DFT results

BeCl2·4H2O in P21/c, no. 14; r²SCAN+rVV10; E_form: -1.30 eV atom⁻¹; vs observed: BeCl2(H2O)4 (phase not stated): formation enthalpy = -436.8 kcal/mol, or -1.263 eV/atom (298 K)
LaFePdSb2 in P21/m; r2SCAN; partial DOS of La 5d states at EF per eV and La atom: 0.35; partial DOS of La 4f states at EF per eV and La atom: 0.11; partial DOS of Fe 3d states at EF per eV and Fe atom: 0.59; partial DOS of Pd 4d states at EF per eV and Pd atom: 0.20; partial DOS of Sb 5s states at EF per eV and Sb atom: 0.022; partial DOS of Sb 5p states at EF per eV and Sb atom: 0.26
Pd8InTe2 in C2/m, no. 12; r2SCAN; ⟨q_Bader⟩(Pd): -0.18 e; ⟨q_Bader⟩(In): 0.84 e; ⟨q_Bader⟩(Te): 0.29 e
Rh2Al in Pnma, no. 62; r2SCAN; bare intraband plasma frequency ħω_p: 3.44 eV; lowest unscreened intraband plasma energy over electric-field directions: 2.56 eV; energy of the lowest plasmon mode: 19.85 eV; plasmonic FOM (−Re ε/Im ε) at 633 nm: 0.26; solar absorptivity of the opaque material: 34 %; VLT (10 nm film): 15 %
Ba3Sr4Au4 in Immm, no. 71; r2SCAN; bulk elastic modulus: 26 GPa
YPd4AuAl2 in I4/mmm, no. 139; r2SCAN; shortest Pd–Al distance: 2.57 Å; shortest Y–Au distance: 2.97 Å
Na2SnAs2Se6 in P-3, no. 147; r²SCAN+rVV10; volume per atom: 25.4 Å³ per atom
HfTiTa2B4 in Pmm2, no. 25; r2SCAN; L* value: 73; CIELAB a*: 3; yellowness (b*): 2; metric chroma C*ab: 4
Rb5AlMo4O16 in P1, no. 1; r2SCAN; ⟨q_Bader⟩(Rb): 0.89 e; ⟨q_Bader⟩(Al): 2.58 e; ⟨q_Bader⟩(Mo): 2.69 e; ⟨q_Bader⟩(O): -1.11 e
MgCr2Ge4O12 in C2, no. 5; r²SCAN+U; shear modulus G: 53.1 GPa; modulus of elasticity: 139 GPa; Poisson's ratio: 0.31; crystal density: 4.53 g/cm³; bulk modulus B: 116 GPa; universal anisotropy factor AU: 2.2
BaPr2ZnS5 in I4/mcm, no. 140; r²SCAN shifted to the HSE06 gap (remark: 4f levels left out); computed optical absorption onset relative to Eg: 1.02 eV; direct absorption onset at α = 10 μm⁻¹: 3.45 eV; α_dir(589 nm): 0.00 per μm; ideal solar conversion efficiency of a 0.5 micron thick PV cell without phonon-assisted absorption: 5.0 %
Ti4CrTc5 in P4/mmm, no. 123; r2SCAN; ε2 at 3 eV excluding the intraband (Drude) term: 29; ε2 at 5 eV excluding the intraband (Drude) term: 14